{"formula": "amorphous In-Ga-Zn oxide (In:Ga:Zn = 4:1:1)", "case": "O atom (bonded to 3 In and 1 Zn; 3.38 Å from the defect) (the higher in coupling of 2 such) at interstitial H (charge +1; as a hydroxyl; nearest metals In at 2.3 Å, In at 2.6 Å, Zn at 2.6 Å, In at 2.6 Å and In at 2.8 Å)", "xc": "r2SCAN meta-GGA", "remark": "such values missed their lab check; a learned potential made the glass", "C_Q(¹⁷O) [MHz]": -1.54, "electric-field-gradient (EFG) asymmetry η": 0.49}
{"formula": "an interstitial H2 molecule in amorphous In2O3", "case": "mean over sites beside voids, Fermi level at the conduction band minimum, against H2 gas", "xc": "DD-PBE0", "remark": "a learned potential made the glass; not checked against measurements", "formation energy of molecular H2 (q = 0) [eV]": 0.25}
{"formula": "CH3N(CH3)CH2C adsorbate on the Al/Ni-terminated NiAl(110) facet", "xc": "rev-vdW-DF2", "smallest bond length between C of the adsorbate and Ni of the surface [Å]": 1.96, "smallest bond length between C of the adsorbate and Al of the surface [Å]": 2.03, "smallest bond length between N of the adsorbate and Al of the surface [Å]": 2.14, "C–C bond length in the adsorbate [Å]": 1.52, "longest C–N bond in the adsorbed species [Å]": 1.52}
{"formula": "amorphous form of Ga2O3", "case": "Ga atom (neighbours O at 1.86, 1.93, 1.93 and 1.99 Å; nearest metal Ga at 2.90 Å; 1.85 Å from the defect) at an O vacancy (charge +1; the missing O was bonded to 3 Ga; nearest metals Ga at 1.8 Å, Ga at 1.8 Å, Ga at 2.8 Å, Ga at 3.1 Å and Ga at 3.6 Å)", "xc": "LAK on r2SCAN geometries", "remark": "not checked against measurements; a learned potential made the glass; the isotropic part lacks core polarization; this form is never the stable one in HSE06", "isotropic average Tr(A)/3 of the ⁶⁹Ga hyperfine tensor [MHz]": 820, "principal value of A(⁶⁹Ga) with the smallest magnitude [MHz]": 785, "principal ⁶⁹Ga hyperfine coupling constant of intermediate magnitude [MHz]": 786, "gallium-69 principal hyperfine parameter A of largest magnitude [MHz]": 889}
{"formula": "clean Y2O3(111), bixbyite (D5_3) structure", "case": "reaction YCl3* + pyridine(g) → YCl3(py)* (py = pyridine) at a top Y atom (originally bonded to 5 O), lateral cell area of 1.94 nm²", "xc": "RPBE//r2SCAN+rVV10", "remark": "not checked against measurements; a state may be metastable", "ligand uptake energy (negative = exothermic) [eV]": 0.41}
{"formula": "amorphous oxide with a metal composition of In:Ga:Zn = 1:1:4", "case": "O atom (bonded to 1 Ga and 3 Zn; 2.92 Å from the defect) at an O vacancy (charge 0; the missing O was bonded to 2 Ga and 1 Zn; nearest metals Ga at 1.4 Å, Ga at 1.6 Å, Zn at 1.7 Å, Ga at 3.1 Å and Ga at 3.5 Å)", "xc": "LAK on r2SCAN geometries", "remark": "such values missed their lab check; a learned potential made the glass", "C_Q(¹⁷O) [MHz]": -2.42}
{"formula": "monoclinic HfO2", "sg": "P21/c", "case": "C on O's site next to interstitial H, in its lowest form at each charge", "xc": "r2SCAN meta-GGA", "remark": "not checked against measurements", "relaxation volume at charge -1, Fermi level at the top of the valence band [Å³]": 7.3, "relaxation volume ΔV_rel of the -1 charge state, Fermi energy at the conduction band edge [Å³]": 6.4, "dΔE_f/dε for (001) in-plane biaxial strain (positive in tension), q = -1, εF = 0 at the VBM [meV/%]": -93, "linear coefficient of E_f(ε) for uniaxial stress in the [100] direction, ε > 0 in tension, charge state -1, εF at the VBM [meV/%]": -58}
{"formula": "polycrystalline fcc Rh interconnect line with no liner", "case": "aspect ratio 2, 295 K, diffuse walls, grain length = line width", "xc": "r2SCAN + a Boltzmann-Landauer line model", "remark": "not checked against measurements; some of the line model's inputs missed their lab checks; the functionals differ widely on the bulk resistivity", "resistivity from phonon scattering [μΩ cm]": 4.50, "resistivity added by wall scattering (10 nm wide trench) [μΩ cm]": 2.28, "resistivity added by wall scattering (20 nm wide trench) [μΩ cm]": 1.09, "resistivity added by grain-boundary scattering (10 nm wide trench) [μΩ cm]": 4.18, "resistivity added by grain-boundary scattering (20 nm wide trench) [μΩ cm]": 2.09}